zinc-blende GeSi, Si-site Ta (TaSi) by DD-RSH-CAM (remark: this charge state isn't settled) -> closest tantalum–silicon distance, charge state -2 2.45 angstrom, Ta dopant offset from the lattice site at q = -2 2.27 angstrom